Crystal; Space group; Theory; DOS near E_F (about ±0.4 eV) [states/eV per atom]; Arithmetic mean of the Voigt and Reuss shear moduli [GPa]; Young's modulus (Voigt–Reuss–Hill average) [GPa]; Elastic modulus C11 [GPa]; Elastic modulus C12 [GPa]; Elastic modulus C44 [GPa]
YAl12; Fm-3m, #225; r²SCAN; 0.187; 15.09; 41.52; 59.01; 53.67; 38.45